First-principles data

Formula, Symmetry, System, Theory, Remark, Result
triclinic CrIr₁₇La₂₇, P1, Cr in dilute solid solution, DFT (r2SCAN), with the Cr on La, enthalpy of solution of the dopant 0.29 eV; dopant solution energy at the solubility limit 0.29 eV; ΔV per solute atom -4.7 Å3; dopant–vacancy binding energy -0.06 eV
monoclinic Ge₃₂IrSc₁₅, Cm, Ir in dilute solid solution, DFT (r2SCAN), with the Ir on Ge, enthalpy of solution of the dopant 0.20 eV; dopant solution energy at the solubility limit 1.52 eV; ΔV per solute atom -0.1 Å3